Within DFT (r2SCAN), a neutral Sb-on-Te antisite (site 2 of 2) in La8SbP3Te4 (R-3m) (32-atom cell, from the pure elements) is found to have a formation energy of 0.9 eV. PdRh₂ (P-3m1) was studied in r²SCAN+SOC, where its electronic DOS in a window of about ±0.4 eV centered on the Fermi energy equals 1.535 states/eV per atom. V4MoSn (Amm2) was studied in DFT (r2SCAN), where its average distance d_avg from V to the 8 nearest atoms equals 2.675 Å. Within hybrid DFT (HSE06), a (010)-oriented CuPd₄Sn surface (C2/m) (17.2 Å thick layer) (remark: doubtful: it includes the strain energy of another functional's geometry) is found to have a surface energy σ of 1.3 J/m2. A S atom occupying a Se lattice site in a sheet of chromium selenide bromide (1 of 12 replaced) was studied in r²SCAN+rVV10 (remark: doubtful: it includes the strain energy of another functional's geometry), where its substitutional energy equals -0.5 eV. Within GAM, Sb2Ga2O4SeS (I4mm) is found to have a ⟨ε∞⟩ of 7.673 and an orientationally averaged refractive index in the long-wavelength limit of 2.770. a (110)-oriented Hf₂IrMn surface (P4/mmm) (6.7 Å thick layer) was studied in DFT (r2SCAN), where its work function equals 4.1 eV. Within DFT (r2SCAN), an Y atom occupying an Yb lattice site in Au₂Yb (I4/mmm) (1 of 9 replaced) is found to have a lattice parameter a of 3.716 Å, a c lattice constant of 9.051 Å, an average distance from the dopant site to its 10 nearest neighbors of 3.025 Å and a lattice volume change on a per-atom basis of -0.043 %. a (110)-oriented IrOTi₃ surface (Cmcm) (5.7 Å thick layer) was studied in HSE12s (remark: doubtful: the cells may differ in a second way, such as a distortion that only some of them made, so their differences needn't come from the stated change), where its work function equals 2.8 eV. Within DFT-PBEsol, a (110)-oriented Al₅NbNi₄ surface (P4/mmm) (8.1 Å thick layer) is found to have a work function of 4.6 eV. Co₂CrS₄ (P-42m) was studied in LDA+SOC, where its net magnetic moment μ equals 0.2 μB/atom. a (10-10)-oriented Ga₂Mg₆Mn surface (P-62m) (20.8 Å thick layer) was studied in MS1 (remark: not the ground state), where its net magnetic moment μ equals 0.4 μB/atom. Within MACE-MPA-0 (machine-learned potential), the (0001) surface of Cr3N2 (R-3c) (7.1 Å film) is found to have a surface energy σ of 2.1 J/m2. Ni substituting for Ge in rutile GeO2 (P42/mnm) (1 in 16) was studied in DFT-PBEsol, where its theoretical largest eigenvalue gap in the neighborhood of the Fermi level equals 0.801 eV and its theoretical HOMO-LUMO gap equals 0.702 eV. In experiments on undoped GeO2 (rutile, P42/mnm), the optical gap is 5.35 eV (direct-allowed transition). Within PET-OMat-S (machine-learned potential), La3FeGa3Ge2 (P-62m) is found to have a mean atomic volume of 22 Å^3/atom. Hf₃S₇SeZr (P3m1) was studied in DD-r²SCANH, where its theoretical largest eigenvalue gap in the neighborhood of the Fermi level equals 1.485 eV and its theoretical HOMO-LUMO gap equals 1.485 eV.